Calculated properties

| compound | case | method | remark | result |
|---|---|---|---|---|
| organosilicate glass (SiCOH) with one methyl group to three Si (modelled as Si30C10O55H30) | reaction Si-CH3 + CH3OH → Si-OCH3 + CH4 of one molecule with one Si-CH3 bond, lowest found in a search over such bonds | r2SCAN+rVV10 | barely checked against measurements; the glass is a bond-switching model; probably about 0.2 eV too low, to judge by coupled cluster on molecules | transition state energy ETS (referenced to the free gas and pristine glass) 1.23 eV |
| dried amorphous SiO2, with strained, exposed Si and 1.4 free OH per nm² | reaction O-H* + SiH3(NiPr2) → O-SiH3* + HNiPr2 (first ligand exchange), calculated in a cell of 1.45 square nanometers | HSE06-D3(BJ)//r2SCAN+rVV10 | r2SCAN+rVV10 missed its lab check on barriers; one patch of a glass that a learned potential made | energy of the activated complex with the isolated reactants taken as zero -0.66 eV; activation barrier for the reverse reaction, starting from the adsorbed products 0.90 eV; effective activation barrier E_eff (maximum height of any state above any preceding state, desorption included) 0.72 eV |
| amorphous SiOₓ with x = 1.75 (modelled as Si40O70) | reaction Si-Si + NH3 → Si-NH2 + H-Si of one molecule with one Si-Si bond, lowest found in a search over such bonds | PBE0-D3(BJ) on r2SCAN+rVV10 geometries | barely checked against measurements; the glass is a bond-switching model; probably about 0.2 eV too low, to judge by coupled cluster on molecules | transition state energy ETS (referenced to the free gas and pristine glass) 1.41 eV |
| amorphous Si₂N₂O with surface concentrations [NH₂] = 1.7 nm⁻², [OH] = 3.4 nm⁻² and [NH] = 3.4 nm⁻² | etch step (*NH)(*O)SiF2 + HCl(g) → (*NH)SiClF2 + *OH (HCl breaking the Si-O back bond; once the site has reacted with 1 HF), reacting Si with initial Si–F 1.58, 1.60 Å, Si–O 1.62 Å and Si–N 1.68 Å, 1.62 Å bond cleaved, 1.18 nm² supercell | RPBE//r2SCAN+rVV10 | r2SCAN+rVV10 missed its lab check on barriers; a higher saddle may lie on the way; its edge-sharing tetrahedra may be unusually reactive; one patch of a glass that a learned potential made; one site of one small amorphous model; the saddle covers only a later part of the step; the surface is metastable, as it has a lower form | transition-state energy minus the sum of the isolated reactant energies 1.74 eV |
| amorphous As2Se3 | reaction Se-Se + H2 → Se-H + H-Se of one molecule with one Se-Se bond, at one 2.36 Å bond picked as typical, with the attacked Se bonded to 1 Se and 1 As, and the leaving Se to 1 Se and 1 As at an angle of 97° to the bond | rev-vdW-DF2 on r2SCAN+rVV10 geometries | barely checked against measurements; a learned potential made the glass; other bonds change too; probably about 0.2 eV too low, to judge by coupled cluster on molecules | transition state energy ETS (referenced to the free gas and pristine glass) 1.33 eV; reaction barrier measured from the molecule's most stable state beside the bond 0.75 eV |
| clean In-adatom InN(0001)-(2×2) surface | reaction Si2H6(g) → SiH3* + SiH3* (dissociative adsorption; SiH3 goes to the In adatom and SiH3 to the In rest atom) at an adatom and the nearest rest atom (bare In and bare In), cell cross-section 1.30 nm² parallel to the surface | r2SCAN+rVV10 | this method missed its lab check on barriers; a lower path may exist; its electronic state is in doubt | ΔE‡ measured from the infinitely separated reactants 0.42 eV; reverse activation barrier Ea(rev) 1.28 eV |
| Hf₂Si₂O₅N₂ in the amorphous state | reaction Si-O + NH3 → Si-NH2 + H-O of one molecule with one Si-O bond, avg. over 3 typical bond sites | r2SCAN+rVV10 | barely checked against measurements; a learned potential made the glass; probably about 0.2 eV too low, to judge by coupled cluster on molecules; the search is unsure in glasses with a metal; a higher saddle may lie on the way; at some sites a higher saddle may lie on the way; at some sites it includes a lasting rearrangement of the glass | transition state energy ETS (referenced to the free gas and pristine glass) 2.79 eV |
| amorphous SiO₂ (OH/Si = 1/6, modeled as Si₃₆O₇₅H₆) | reaction Si-O + H2S → Si-SH + H-O of one molecule with one Si-O bond, representative scissile bond of 1.61 Å, attacked Si center 4-fold coordinated by O, departing O 2-fold by Si with a bond angle of 150° | r2SCAN+rVV10 | barely checked against measurements; the glass is a bond-switching model; probably about 0.2 eV too low, to judge by coupled cluster on molecules | transition state energy ETS (referenced to the free gas and pristine glass) 2.18 eV; reaction barrier measured from the molecule's most stable state beside the bond 2.64 eV |